Benchmark for tribasic lead sulfate (Pb4O2(SO4)(OH)2)

### Density
| source | value | notes |
|---|---|---|
| measured | 6.9 g/cm³ | powder, given as specific gravity |
| measured | 7.065 g/cm³ | kennygayite, triclinic, calculated from X-ray cell |
| r2SCAN+rVV10 | 7.23 g/cm³ | calculated |